gaseous WCl5(py), name: pentachloro(pyridine)tungsten
functional: ωB97X-D3(BJ)
Hirshfeld charge q(W): 0.48 e
least positive Hirshfeld partial charge among the chlorine atoms: -0.19 e
max. Hirshfeld charge on one Cl atom: -0.12 e
summed Hirshfeld atomic charges of the pyridine ligand: 0.27 e
Hirshfeld spin population on the W atom: 0.76
min. Hirshfeld spin on one Cl atom: -0.01